Calculated properties

- an O vacancy near the interface of amorphous Al2O3 on monolayer MoS2, 1.5 Å into the amorphous Al2O3 from interface 1, total charge +2, reaction: H in the O vacancy + H on a nearby anion → the vacancy + H2: HISS + transition-state theory with a kT/h prefactor (remark: one path at one site in one model; may include a change elsewhere in the stack; the products have a lower arrangement; not checked against measurements) log10 of the zero-point-corrected reverse rate per second (at 125 °C) 2.9, log10 of the zero-point-corrected reverse rate per second (at 400 °C) 7.2
- individual magnesium atom on otherwise adsorbate-free NiSi(010) (Pnma indexing, smallest lattice constant b): transition-state theory on RPBE with r2SCAN+rVV10's prefactor (remark: the same calculation in r2SCAN+rVV10 missed its lab check on barriers; probably depends on the cell's size; the thin slab distorts; the surface is metastable, as it has a lower form) rate per path of hopping in the easiest direction (25 °C) 3900 s⁻¹, rate per path of hopping in the easiest direction (100 °C) 260000 s⁻¹, rate per path of hopping in the easiest direction (250 °C) 3e+07 s⁻¹, rate per path of hopping in the easiest direction (400 °C) 4.3e+08 s⁻¹
- (2×1)-reconstructed Ge(100) surface with each dimer capped by one SH and one H and all SH on the same side of the row, band of the bend of SH bonded to Ge (the lower in wavenumber of 2 such; one mode per cell) at the reacting site before the step S-H* + SiMe3(NMe2) → S-SiMe3* + HNMe2, cell area 1.3 nm²: r2SCAN+rVV10 (remark: not checked against measurements) infrared intensity (per cell, field normal to the surface) 0.0 km/mol
- wurtzite GaN [P63mc], Be on Ga's site next to Fe on Ga's site, charge 0, spin 3, about C1 symmetry, nucleus: Be with 3 N at 1.71 to 1.72 Å, part of the defect, 3.16 Å from the atom with the most spin: PBEsol on HSE06 geometries (remark: a state with opposed spins is lower; not HSE06's ground state; not a gapped ground state in this method) isotropic ⁹Be hyperfine coupling a -0.75 MHz, axial ⁹Be hyperfine coupling b (A∥ = a + 2b) -0.27 MHz, quadrupole coupling eQVzz/h of ⁹Be 1.95 MHz, net spin on the atom (in its Voronoi cell) 0.024 electrons
- θ-Al2O3 [C2/m], hafnium–silicon complex (Hf_Al–Si_Al), charge -1, spin 1/2, on the Al site with 4 O at a mean 1.77 Å and the Al site with 6 O at a mean 1.93 Å, about Cs symmetry, nucleus: Al with 4 O at 1.76 to 1.81 Å, 2.98 Å from the atom with the most spin, mean of 2 alike: PBEsol on HSE06 geometries quadrupole coupling eQVzz/h of ²⁷Al -5.45 MHz, net spin on the atom (in its Voronoi cell) 0.154 electrons
- amorphous Ga-Zn oxide (Ga:Zn = 5:1), O atom (bonded to 2 Ga and 1 Zn; 3.83 Å from the defect) at interstitial H (charge -1; as a hydroxyl; nearest metals Ga at 2.4 Å, Ga at 2.5 Å, Ga at 2.6 Å, Ga at 3.1 Å and Ga at 3.2 Å): DFT (r2SCAN) (remark: not checked against measurements; a learned potential made the glass; metals trap two of the electrons; includes a lasting rearrangement of the glass; without the cell's charged background, about 0.2 eV higher per unit of positive charge; with the core hole its sign may differ) initial-state O 1s binding-energy shift (relative to its element's mean in the defect-free film) 0.36 eV, initial-state O 1s binding-energy shift (relative to the same atom without the defect) 0.22 eV
- clean Mo(110), Hf atom (bonded to 3 N and C, and to 3 Mo of the surface) of intact adsorbed HfCp(NMe2)3, coverage = 0.89/nm2: PBEsol ΔSCF on r2SCAN+rVV10 geometries (remark: not checked against measurements; partly dissociated, with a bond stretched by over 18%; less sure for a transition metal in a compound) core-level Hf 4f7/2 binding-energy shift (relative to Hf bonded to 3 N and 5 C in gaseous HfCp(NMe2)3, after adding the adsorbate-free surface's work function) -0.54 eV
- Sc-site Mn at the commensurate Al3Sc(111)/TaN(0001) heterointerface, with TaN in the WC structure type and Ta-terminated, Γ = 1/0.87 atoms/nm², 1:4 interface supercell, twisted by 0°, TaN lattice strained -1.6% and -1.6%: DFT-PBEsol (remark: the same calculation in r2SCAN missed its lab check; an idealized interface, with no sites tried inside the TaN; the conductor would break within itself first) Rice-Wang change in the work of separation per solute atom (negative if embrittling) (solute on the Al3Sc fracture surface) 0.04 eV